- RuPtNiAl3 [P4mm]: r²SCAN a-axis lattice constant 3.031 Å, unit-cell edge length c 8.572 Å, density ρ 9.186 g/cm3, average nearest-neighbor distance ⟨d_NN⟩ 2.544 Å, average distance from Pt to its 14 nearest neighbors 2.787 Å
- BePb2Sn3Te6 [C2/m, #12]: BEEF-vdW (remark: doubtful: the gap is so narrow that the bands may be crossed or inverted) theoretical minimum direct energy gap 0.234 eV
- W2TaSi6 [Fmmm, #69]: optB88-vdW electronic DOS in a window of about ±0.2 eV centered on the Fermi energy 0.265 states/eV per atom
- MnCoNiTl [F-43m, #216]: HSE lowest ω_opt(Γ) (< 0 if imaginary) 154.2 cm^-1
- SnSiGe4N8 [Pm]: r²SCAN volume 12.6 A^3/atom
- La2NiGa [P4/mmm, #123]: LDA volume 22.5 A^3/atom
- BaTiNiAs2 [I-4m2]: SCAN (remark: doubtful: it includes the strain energy of another functional's geometry) heat of formation -1.02 eV atom⁻¹
- Ti2Cu [P21/m, #11]: GGA-PBEsol θ_D^el 335.6 K
- Al2B3N5 [R3m, #160], at 20 GPa: evGW0@PBEsol theoretical minimum direct energy gap 5.262 eV
- Al3B2As4Sb [R3m]: GGA-PBEsol electronic DOS in a window of about ±0.2 eV centered on the Fermi energy 0.119 states/eV per atom
- zinc metatitanate [P-1, #2], +2% biaxial strain in the (001) plane, other dimensions held: GGA-PBEsol (remark: without LO-TO splitting) maximum zone-center phonon frequency (no LO-TO splitting) 831 cm^-1
- ordered In0.5Ga0.5P [P3m1, #156], -1.5% uniaxial strain along [1-100]: r²SCAN theoretical energy gap 1.00 eV; vs measured: unstrained In0.5Ga0.5P (alloy, F-43m): band gap = 1.9 eV (298 K, direct, random alloy (disordered Ga/In))
- Ta2AgGa5 [P4/mmm, #123]: SevenNet-0 (machine-learned potential) elastic stiffness c11 103.0 GPa, elastic stiffness c12 115.9 GPa, elastic stiffness c13 74.22 GPa, elastic stiffness c33 136.3 GPa, elastic stiffness c44 -20.10 GPa
- VMoCu2Al2 [P4mm]: PET-MAD-S 1.6 (machine-learned potential) max. Γ phonon freq. (computed cell) 334.2 cm^-1, E_mix (ref. VCuAl and MoCuAl, both P4/nmm) -11.60 meV per atom
- La2O3 [Pnma]: GGA-PBEsol lowest ω_opt(Γ) (< 0 if imaginary) 40.55 cm^-1, orientationally averaged electronic relative permittivity ε_r,∞ 5.186, mean long-wavelength refractive index 2.277; vs measured: La2O3 (P-3m1): electronic permittivity = 4 (from refractive index squared); La2O3 (phase not stated): refractive index = 1.88 (at 525 nm, approximate, for 500-550 nm)
- InAl2P2As [P3m1, #156]: r²SCAN orientationally averaged effective hole mass (harmonic average) 0.288 m0